First-principles data

## melt-quenched amorphous Al-Ta-Ti-O (cation ratio Al:Ta:Ti = 39:31:30)
r2SCAN+rVV10 results
remark: a learned potential made the glass
minimum thermal conductivity at 300 K (Cahill-Pohl model): 1.1 W m⁻¹ K⁻¹
Cahill–Pohl κ_min in the high-temperature limit: 1.2 W m⁻¹ K⁻¹
longitudinal wave velocity: 5.55 km/s
transverse sound velocity vt: 3.06 km/s

## amorphous Ni59Zr34Cu7
r2SCAN results
remark: a learned potential made the glass; this method failed its lab check
κ_tot(300 K): 5.07 W m⁻¹ K⁻¹
electronic contribution to the thermal conductivity at 300 K: 4.35 W m⁻¹ K⁻¹
vibrational thermal conductivity at 300 K: 0.72 W m⁻¹ K⁻¹